DFT results

| Compound | Space group | Case | Theory | Mean nearest-neighbor separation [angstrom] | Separation of the film's two opposite outermost atomic planes [angstrom] | Shortest interatomic distance [angstrom] |
|---|---|---|---|---|---|---|
| TiMnCoGe | F-43m | (110) surface, 6.1 Å film | DFT (PBEsol) | 2.428 | 4.269 | 2.360 |
| rhombohedral BaCu<sub>4</sub>As<sub>2</sub> | #166 | (10-10) surface, 3.6 Å thick layer | DFT (PBEsol) | 2.457 | 3.728 | 2.304 |
| Cs2TlRuF6 | Fm-3m | (110) surface, 9.8 Å film | DFT (r2SCAN) | 2.265 | 8.907 | 1.957 |
| CsRbPdSe2 | Imm2 | (010) surface, 19.0 Å film | hybrid DFT (HSE06) | 2.883 | 18.42 | 2.494 |